HSE06 hybrid DFT run on CdGa4As4S (R3m) finished: computed minimum vertical band gap = 1.298 eV
HSE06+D3 run on SiH3Cl (Pmn21) finished: computed minimum vertical band gap = 6.609 eV
HSE06 hybrid DFT run on ZnPbO3 (zinc lead oxide) (R32) finished: computed minimum vertical band gap = 1.143 eV
HISS run on ordered CaS0.75Se0.25 (P4/mmm), P = 0.5 GPa finished: computed minimum vertical band gap = 3.689 eV
DFT-LDA run on Ba2Ag2S2Se (C2/m), +1.5% biaxial strain parallel to (001) finished: computed minimum vertical band gap = 0.941 eV
HSE06+D3(BJ) run on InGa7Se6S2 (P3m1), +1% axial strain in the [11-20] direction finished: computed minimum vertical band gap = 1.668 eV, energy relative to the unstrained structure = 0.676 meV/atom, longitudinal stress in uniaxial tension (+) or compression (−) = 0.921 GPa
evGW0@r²SCAN run on ZnCdGa4O8 (zinc cadmium gallium oxide) (C2/m), [001], [010] shear strain component = +2.4% finished: computed minimum vertical band gap = 2.960 eV
evGW0@PBEsol run on CaSiSeO6 (P312) finished: computed minimum vertical band gap = 6.559 eV